DFT results

DFT-r2SCAN run on Cu diffusion along the Σ5 (310)[001] symmetric tilt grain boundary in fcc Au (remark: this method missed its lab check; may depend on the cell's width) finished: migration energy of the Cu–vacancy pair on Au sites along [1-30] = 0.52 eV